[r²SCAN+rVV10] amorphous-phase TiSi2O6, one Ne atom, at one cell's bottleneck, in a ring of 1 Ti, 7 Si and 8 O atoms, centred 1.75 Å from the nearest atom of the undisturbed glass, closest contact Ne to O 2.46 Å (remark: a learned potential made the glass): hop distance over the barrier = 6.2 angstrom, maximum host-atom displacement between the endpoints of the migration step = 0.1 angstrom, ΔE‡ for that one hop from the shallower to the deeper site (coarser settings) = 0.44 eV, energy barrier for that single jump from its lower-energy side at coarser settings = 0.46 eV
[r²SCAN+rVV10] Si40O70 model of amorphous SiOₓ with x = 1.75, one N2 molecule, at one cell's bottleneck, in a ring of 7 Si and 6 O atoms, centred 2.38 Å from the nearest atom of the undisturbed glass, closest contact N to O 2.63 Å (remark: the glass is a bond-switching model): hop distance over the barrier = 6.1 angstrom, maximum host-atom displacement between the endpoints of the migration step = 0.1 angstrom, ΔE‡ for that one hop from the shallower to the deeper site (coarser settings) = 0.57 eV, energy barrier for that single jump from its lower-energy side at coarser settings = 0.70 eV
[r²SCAN+rVV10] amorphous-phase GeSe, one He atom, at one cell's bottleneck, in a ring of 11 Ge and 8 Se atoms, centred 2.29 Å from the nearest atom of the undisturbed glass, closest contact He to Ge 2.53 Å (remark: a learned potential made the glass): hop distance over the barrier = 4.2 angstrom, maximum host-atom displacement between the endpoints of the migration step = 0.5 angstrom, ΔE‡ for that one hop from the shallower to the deeper site (coarser settings) = 0.21 eV, energy barrier for that single jump from its lower-energy side at coarser settings = 0.33 eV